DFT results

compound & symmetry & case & theory & hole effective mass (harmonic mean over directions) [m0] \\
\hline
As$_{2}$S$_{2}$Se & R$\bar{3}$m, No. 166 & +1.5% biaxial strain in (0001), no Poisson relaxation & SOGGA & 0.669 \\